Computed values

Calculations on TiW₂O₆ (P2₁/c, #14) with r2SCAN+U yield a density of 8.38 g/cc and an energy relative to the most stable decomposition products of 11 meV/atom.
With r²SCAN, we obtain for a Ba₄Ru₃O₁₂(0001) slab (R3̄m, #166) a WF of 4.06 eV.
Calculations on MgGaCl₃ (R3̄c, #167) with HSE06 yield a calculated bandgap energy of 4.86 eV.
Calculations on a Zn₃Fe₂GeS₈(120) slab (Pc, #7) with r²SCAN (remark: perhaps lowered by a distortion) yield a surface energy σ of 0.57 J m-2.
With r2SCAN+rVV10, we obtain for LaCr₃As₃ (C2/c, #15) a density of 6.49 g/cc, an energy relative to the most stable decomposition products of 100 meV/atom, an atomisation energy per atom of 4.18 eV per atom and an electronic density of states at the Fermi level N(E_F) of 0.39 per eV per atom.
Calculations on MnCrNbO6 (P42nm) with r2SCAN+U yield an E_f of -2.44 eV per atom.
With HSEsol, we obtain for CsRb₅Te₃ (Pnma, #62) a calculated bandgap energy of 2.55 eV.
Calculations on an YFe(101) slab (Pnma, #62) (spin-unpolarized) with PBEsol yield a WF of 2.87 eV.
With r2SCAN+DMFT at 600 K with a fixed double counting, we obtain for γ′-TiNi₃ (double counting: fixed, bands: r2scan, kelvin: 600) a magnetic-ion share of the DMFT DOS at the gap edge where that share is smaller (0 if gapless or if a wide band sets the gap) of 0.00 %.
With r2SCAN+rVV10, we obtain for a GdBrF(101̄1) slab (P6₃mc, #186) (remark: may be polar) a surface energy σ of 0.43 J m-2.
With r²SCAN, we obtain for a K₄MgP₂(101̄7) slab (R3̄m, #166) a surface energy σ of 0.28 J m-2.
Calculations on SnS₃ (P1̄, #2) with r2SCAN+rVV10 yield a calculated direct gap E_g^dir of 1.13 eV.
With r²SCAN, we obtain for Mg4Si (P4/nmm) an E_f of -0.11 eV per atom.
Calculations on CoNbF6 (P-1) with r2SCAN+U yield a magnetization M of 0.00 Bohr magnetons per atom.
Calculations on Tm₄ScOsTe₄ (Cm, #8) with r2SCAN+rVV10 yield a V/N of 27.4 Å3/atom.
Calculations on NbMo₂Mn₂C (P4₁2₁2, #92) with r²SCAN yield a compression modulus of 196 GPa.